According to r²SCAN, SrPbSn₂O₆ (space group R3) (-1.6% uniaxial deformation along [0001]) has an ε(0) of 13.9.